Computed values

Within DFT-PBEsol, Mg at the Σ5 (310)[001] symmetric tilt grain boundary in fcc Ir (solute coverage of 1.07 nm⁻²) (remark: the same calculation in r2SCAN missed its lab check) is found to have a strongest-binding-site segregation energy, relative to the most stable site in bulk Ir (negative if bound) of -0.71 eV.